GeSi₅C₆ (P3m1, #156), at 2 GPa; DFT (PBE); directionally averaged hole effective mass (harmonic mean): 0.611 mₑ
CaCO₃ (Pnma, #62), -1% biaxial strain in the (010) plane; DFT (PBE) (remark: doubtful); directionally averaged hole effective mass (harmonic mean): 2.837 mₑ
Sn₃ZrS₄Se₄ (P3̄m1, #164); rev-vdW-DF2; directionally averaged hole effective mass (harmonic mean): 0.603 mₑ
BaPbTi2O6 (I4mm); DFT (PBEsol); directionally averaged hole effective mass (harmonic mean): 0.866 mₑ
SnGeSe2 (Pmc21); DFT (PBE); directionally averaged hole effective mass (harmonic mean): 0.352 mₑ
H₂O (P4₂nm, #102), +3.6% uniaxial strain along [001], other dimensions held; rev-vdW-DF2; directionally averaged hole effective mass (harmonic mean): 2.468 mₑ; strain energy: 0.247 meV atom⁻¹; uniaxial stress (tension positive): 1.228 GPa
ScCa2TaO6 (Pmm2), on the lattice of ScPb2TaO6; r²SCAN+rVV10 (remark: doubtful); directionally averaged hole effective mass (harmonic mean): 1.550 mₑ
La₂LuAlO₆ (Pm, #6); r2SCAN meta-GGA (remark: doubtful); directionally averaged hole effective mass (harmonic mean): 2.253 mₑ
Ca₂ZrTiO₆ (I4/m, #87); DFT-LDA (remark: doubtful); directionally averaged hole effective mass (harmonic mean): 0.736 mₑ
half-Heusler ZrCoAs; DFT (PBEsol); directionally averaged hole effective mass (harmonic mean): 1.214 mₑ
Ga2Al2BP5 (R3m), -3% uniaxial strain along [11-20]; DFT (PBE); directionally averaged hole effective mass (harmonic mean): 0.290 mₑ; strain energy: 7.396 meV atom⁻¹; uniaxial stress (tension positive): -4.185 GPa
YAl₃InN₅ (Imm2, #44); DFT (PBE); directionally averaged hole effective mass (harmonic mean): 0.430 mₑ
MgHgZn₂Te₄ (P4̄m2, #115); DFT (PBEsol); directionally averaged hole effective mass (harmonic mean): 0.157 mₑ
RbAgO (P4/nmm, #129); PBE+D3(BJ) (remark: doubtful); directionally averaged hole effective mass (harmonic mean): 2.879 mₑ
RbInZr₂O₆ (I4̄2m, #121); DFT (PBE); directionally averaged hole effective mass (harmonic mean): 1.457 mₑ
Ag2PbP2O7 (P-1), -2% uniaxial strain along [100]; DFT (PBEsol) (remark: doubtful); directionally averaged hole effective mass (harmonic mean): 2.900 mₑ
Ge₂HfSiN₄O₂ (P1, #1), +2% uniaxial strain along [010]; GLLB-SC; directionally averaged hole effective mass (harmonic mean): 2.902 mₑ
InGaScAlO₆ (Cm, #8), +2.4% biaxial strain in the (001) plane, other dimensions held; BLYP; directionally averaged hole effective mass (harmonic mean): 3.008 mₑ; strain energy: 13.51 meV atom⁻¹; mean in-plane stress σ∥ (positive = tensile): 6.779 GPa
AlBN2 (P-6m2), at 1 GPa; PBE+D3(BJ) (remark: doubtful); directionally averaged hole effective mass (harmonic mean): 1.863 mₑ
Cu₂InAlO₄ (P2/m, #10); DFT (PBE); directionally averaged hole effective mass (harmonic mean): 1.238 mₑ
CdAlGaS₄ (I4̄, #82), -3% biaxial strain in the (110) plane; rev-vdW-DF2; directionally averaged hole effective mass (harmonic mean): 0.470 mₑ; strain energy: 10.19 meV atom⁻¹; mean in-plane stress σ∥ (positive = tensile): -2.521 GPa
AlGaS2Te (Imm2); r2SCAN meta-GGA; directionally averaged hole effective mass (harmonic mean): 1.681 mₑ
PbSrZrSnO₆ (F4̄3m, #216); DFT (PBEsol) (remark: doubtful); directionally averaged hole effective mass (harmonic mean): 1.418 mₑ
matlockite-type SrFCl, +3% uniaxial strain along [100]; DFT-LDA (remark: doubtful); directionally averaged hole effective mass (harmonic mean): 1.399 mₑ
AlInO₃ (R3c, #161), at 5 GPa; DFT (PBE); directionally averaged hole effective mass (harmonic mean): 2.734 mₑ
W3MoSe4Te4 (Pmm2), +1.5% biaxial strain in the (010) plane; PBE+D3(BJ); directionally averaged hole effective mass (harmonic mean): 1.045 mₑ; strain energy: 5.423 meV atom⁻¹; mean in-plane stress σ∥ (positive = tensile): 2.614 GPa
ZrPtS₂Se₂, atomically thin sheet, +3% uniaxial strain along a shortest lattice vector; r2SCAN meta-GGA; directionally averaged hole effective mass (harmonic mean): 0.624 mₑ; strain energy: 8.305 meV atom⁻¹; in-plane uniaxial stress (+ tensile, − compressive): 2.384 N/m
SbFeO₃ (R3c, #161); DFT (PBEsol) (remark: doubtful); directionally averaged hole effective mass (harmonic mean): 6.551 mₑ
cubic SrSnO₃ (Pm3̄m, #221), +2% uniaxial strain along [111], other dimensions held; TPSS (remark: doubtful); directionally averaged hole effective mass (harmonic mean): 1.016 mₑ
BaPb7Zn4S12 (Pm); DFT (PBEsol); directionally averaged hole effective mass (harmonic mean): 0.401 mₑ
ZrPtS₄ (P2/m, #10), -4.5% uniaxial strain along [010]; PBE+D3(BJ) (remark: doubtful); directionally averaged hole effective mass (harmonic mean): 0.884 mₑ
Sr2ZrHfO6 (Amm2); PBEsol+U (remark: doubtful); directionally averaged hole effective mass (harmonic mean): 1.326 mₑ